Relaxed structures from a DFT study of interstitial H next to interstitial H in AlAs (F-43m)

They can include metastable forms, forms that only their symmetry keeps from distorting, and reference structures, such as a clean host or a free molecule. Many lattices were held, and may come from another functional. Learned potentials proposed many of the starting structures, and made any amorphous part.

A supercell with the defect (108 Al, 108 As and 2 H atoms), relaxed in r2SCAN:
218
Lattice="0 0 17.0359 0 17.0361 0 -17.0361 0 0" pbc="T T T"
Al -11.359 0 0
Al -14.196 2.84 0.001
Al -8.519 2.84 0
Al -11.358 5.678 0
Al -5.679 5.68 -0.001
Al 0.001 5.679 0
Al -14.196 8.518 0
Al -8.519 8.518 0
Al -11.357 11.357 0.001
Al 0.001 11.356 -0.001
Al -14.194 14.196 0
As -15.616 1.42 1.419
As -9.94 1.42 1.417
As -4.26 1.424 1.415
As -12.777 4.259 1.42
As -7.1 4.262 1.417
As -1.419 4.26 1.419
As -15.615 7.098 1.418
As -9.939 7.099 1.419
As -4.259 7.098 1.418
As -12.777 9.938 1.419
As -7.1 9.937 1.419
As -1.418 9.934 1.416
As -15.613 12.776 1.417
As -9.938 12.777 1.42
As -4.258 12.773 1.415
As -12.777 15.616 1.42
As -7.103 15.617 1.414
As -1.415 15.616 1.414
Al -14.196 0 2.84
Al -8.522 0 2.834
Al -2.837 0.001 2.827
Al -11.359 2.839 2.84
Al -5.678 2.845 2.833
Al -0.001 2.839 2.84
Al -14.196 5.678 2.839
Al -8.519 5.679 2.839
Al -2.838 5.681 2.837
Al -11.357 8.518 2.839
Al -5.679 8.516 2.837
Al 0.002 8.517 2.839
Al -14.195 11.357 2.84
Al -8.516 11.358 2.841
Al -2.84 11.35 2.832
Al -17.031 14.197 2.834
Al -11.357 14.197 2.84
Al -5.68 14.196 2.827
As -7.109 1.432 4.246
As -1.408 12.763 4.245
As -4.258 15.616 4.229
As -12.777 1.42 4.26
As -1.425 1.422 4.257
As -15.615 4.258 4.258
As -9.942 4.261 4.258
As -4.26 4.265 4.255
As -12.777 7.098 4.258
As -7.1 7.099 4.258
As -1.418 7.098 4.258
As -15.613 9.935 4.258
As -9.938 9.938 4.258
As -4.258 9.934 4.255
As -12.777 12.778 4.26
As -7.092 12.776 4.258
As -15.617 15.617 4.258
As -9.937 15.616 4.259
Al -11.356 0 5.679
Al -5.681 0.023 5.655
Al 0 0.004 5.675
Al -14.196 2.839 5.679
Al -8.522 2.845 5.679
Al -2.837 2.852 5.678
Al -17.032 5.681 5.678
Al -11.36 5.678 5.679
Al -5.68 5.681 5.678
Al -14.194 8.517 5.678
Al -8.522 8.516 5.678
Al -2.838 8.516 5.678
Al -5.68 11.346 5.678
Al -17.031 11.351 5.679
Al -11.357 11.357 5.679
Al -14.198 14.197 5.679
Al -8.517 14.193 5.676
Al -2.834 14.171 5.653
As -15.618 1.421 7.099
As -9.936 1.42 7.099
As -4.258 1.45 7.099
As -12.777 4.258 7.098
As -7.103 4.265 7.098
As -1.415 4.265 7.099
As -15.613 7.099 7.099
As -9.941 7.099 7.099
As -4.259 7.099 7.098
As -12.777 9.939 7.098
As -7.103 9.932 7.099
As -1.415 9.933 7.098
As -15.617 12.777 7.098
As -9.937 12.777 7.098
As -4.26 12.75 7.098
As -12.777 15.616 7.098
As -7.106 15.615 7.1
H -4.636 15.601 7.11
As -1.412 15.618 7.098
H -3.881 15.657 7.062
Al -14.198 -0.001 8.518
Al -8.517 0.004 8.522
Al -2.834 0.026 8.544
Al -17.032 2.845 8.518
Al -11.358 2.839 8.518
Al -5.68 2.852 8.52
Al -14.194 5.678 8.518
Al -8.522 5.681 8.519
Al -2.838 5.681 8.519
Al -17.032 8.516 8.519
Al -11.36 8.517 8.518
Al -5.68 8.516 8.519
Al -2.839 11.346 8.519
Al -14.197 11.358 8.518
Al -8.524 11.35 8.518
Al -11.357 14.197 8.518
Al -5.687 14.168 8.547
Al -0.001 14.194 8.521
As -12.778 1.419 9.937
As -7.094 1.421 9.939
As -15.613 4.262 9.939
As -9.938 4.258 9.938
As -4.258 4.264 9.943
As -12.777 7.098 9.939
As -7.101 7.098 9.939
As -1.417 7.1 9.939
As -15.616 9.938 9.938
As -9.941 9.934 9.939
As -4.26 9.933 9.942
As -12.777 12.778 9.938
As -1.425 12.776 9.939
As -15.618 15.617 9.938
As -9.937 15.617 9.938
As -1.407 1.433 9.951
As -7.113 12.76 9.954
As -4.26 15.616 9.964
Al -17.031 -0.001 11.363
Al -11.358 0 11.358
Al -5.68 0.001 11.369
Al -14.195 2.839 11.358
Al -8.517 2.839 11.357
Al -2.84 2.846 11.364
Al -11.358 5.678 11.358
Al -5.68 5.681 11.361
Al 0.001 5.679 11.358
Al -14.196 8.518 11.358
Al -8.519 8.517 11.358
Al -2.838 8.516 11.36
Al -5.678 11.349 11.365
Al -11.359 11.357 11.358
Al -0.001 11.358 11.357
Al -14.197 14.196 11.357
Al -8.524 14.197 11.364
Al -2.838 14.196 11.369
As -15.613 1.421 12.78
As -9.938 1.42 12.777
As -4.258 1.424 12.781
As -12.777 4.259 12.777
As -7.099 4.259 12.778
As -1.418 4.262 12.78
As -15.615 7.099 12.777
As -9.939 7.098 12.778
As -4.259 7.098 12.779
As -12.777 9.938 12.777
As -7.101 9.934 12.781
As -1.419 9.938 12.777
As -15.616 12.777 12.776
As -9.943 12.776 12.78
As -4.26 12.773 12.782
As -12.777 15.616 12.776
As -7.103 15.616 12.782
As -1.416 15.617 12.782
Al -14.194 0 14.197
Al -8.522 0 14.199
Al -2.838 0.001 14.198
Al -11.357 2.839 14.197
Al -5.679 2.842 14.199
Al 0.001 2.84 14.197
Al -14.196 5.678 14.197
Al -8.519 5.678 14.197
Al -2.839 5.68 14.199
Al -11.358 8.518 14.197
Al -5.679 8.516 14.199
Al 0.001 8.518 14.197
Al -14.197 11.357 14.197
Al -8.519 11.356 14.198
Al -2.838 11.355 14.199
Al -17.032 14.196 14.198
Al -11.36 14.196 14.197
Al -5.68 14.196 14.199
As -12.777 1.42 15.616
As -7.101 1.42 15.616
As -1.417 1.421 15.617
As -15.615 4.259 15.616
As -9.939 4.259 15.616
As -4.259 4.261 15.616
As -12.777 7.098 15.616
As -7.101 7.098 15.617
As -1.417 7.099 15.616
As -15.616 9.937 15.616
As -9.939 9.937 15.617
As -4.259 9.936 15.616
As -12.777 12.776 15.616
As -7.1 12.776 15.617
As -1.418 12.776 15.615
As -15.613 15.617 15.616
As -9.942 15.617 15.617
As -4.259 15.616 15.616
Al -17.032 0.001 17.033
Al -5.68 0.001 17.034
Al -2.838 2.842 17.034
Al -2.839 8.516 17.034
Al -5.679 11.354 17.034
Al -8.522 14.196 17.034
Al -2.838 14.195 17.034
